Calculations on Cs2Sr2PAs (P4mm) (-2.25% biaxial strain in the (001) plane, other dimensions held) with PBE0 yield a calculated lowest direct band-gap energy E_dir of 2.706 eV.

Calculations on monoclinic VAg₂NaS₃Se (Cm) with DFT-PBEsol yield a density of 3.238 g/cm^3, an average nearest-neighbor distance ⟨dNN⟩ of 2.353 Å, a unit-cell edge length a of 8.122 Å, a b-axis lattice constant of 8.323 Å, a cell parameter along the c axis of 7.063 Å and a conventional unit cell angle β of 93.13 degrees.